Calculations on ZrIrPdZn in I-4m2 with r²SCAN yield a color coordinate L* of 77, a CIELAB red-green coordinate a* of 2, a b* of -2 and a metric chroma C*ab of 2.